formula & space group & system & theory & remark & surface energy γ [J/m²] \\
\hline
Mo$_2$WTa$_3$ (100) surface & Cmmm, No. 65 & 6.9-Å-thick slab & HSEsol+SOC & doubtful: it includes the strain energy of another functional's geometry & 3.22 \\
Pt3Cu7 & C2/m & (010) surface, 3.7 Å film & DFT-PBEsol & - & 1.96 \\
CuNb$_2$ (101) surface & I4/mcm, No. 140 & 9.5-Å-thick slab & r2SCAN+SOC & doubtful: it includes the strain energy of another functional's geometry & 2.43 \\
Sn$_5$S$_6$ (010) surface & C2/m, No. 12 & 11.2-Å-thick slab & BEEF-vdW & - & 0.43 \\
AlCa$_2$Si (010) surface & Amm2, No. 38 & 19.9-Å-thick slab & DFT-PBEsol & - & 0.97 \\
Ti$_2$ScN$_3$ (010) surface & Immm, No. 71 & 4.3-Å-thick slab & DFT-r2SCAN & - & 1.49 \\
In$_5$Ag$_{12}$Au$_2$ (110) surface & C2/m, No. 12 & 13.3-Å-thick slab & DFT-HSE06 & doubtful: it includes the strain energy of another functional's geometry & 0.75 \\
RbScGeBr6 & P312 & (11-20) surface, 14.0 Å film & DFT (LDA) & doubtful: it includes the strain energy of another functional's geometry & 0.20 \\